Computed values

Task: estimate the r2SCAN meta-GGA result for YZnGa5 (space group P4/mmm).
Answer: nearest neighbours (Zn–Ga) 2.60 Å, nearest neighbours (Ga–Ga) 2.70 Å and nearest neighbours (Y–Ga) 2.99 Å

Task: estimate the r2SCAN meta-GGA result for Ca5La (space group P-62m).
Answer: nearest neighbours (Ca–Ca) 3.83 Å and nearest neighbours (Ca–La) 3.89 Å

Q: What does r2SCAN+rVV10 give for K4HoAc3S8 (space group R-3m, no. 166)?
A: The mean electron mass is 0.62 electron masses.

Task: estimate the HSE06 hybrid DFT result for RhAs2O6 (space group C2/m).
Answer: computed band gap 2.2 eV